Calculated properties

According to r2SCAN+rVV10, Mo5Cu (C2/m, No. 12) (remark: doubtful: it includes the strain energy of another functional's geometry) has a heat of formation of 0.33 eV atom⁻¹.
At the r²SCAN level, AuCuIn2Si4 (P3m1) shows a heat of formation of 0.31 eV atom⁻¹.
According to LDA, C3H5NS2 (P-1) (remark: doubtful: it includes the strain energy of another functional's geometry) has a heat of formation of -0.18 eV atom⁻¹.
According to PBEsol, Na9NTe3 (Pm-3m) has a heat of formation of -0.56 eV atom⁻¹.